DFT results

r²SCAN+U gives KCuO2 (potassium cuprate(III)) (I41/amd, No. 141) a computed minimum direct energy gap of 1.69 eV. DFT-HSE06 gives TaNaO2 (P63/mmc, No. 194) a computed minimum direct energy gap of 2.35 eV, a computed Eg (with SOC) of 2.26 eV, a theoretical density of 9.05 g/cc and an energy above the convex hull of competing phases of 18 meV/atom. DFT-HSE06 predicts that Be5Si2N6 (C2) has a computed minimum direct energy gap of 4.15 eV, a theoretical density of 3.09 g/cc and an energy above the convex hull of competing phases of 34 meV/atom. DFT-HSE06 gives HfCuRbTe3 (Cmcm, No. 63) a computed minimum direct energy gap of 0.32 eV.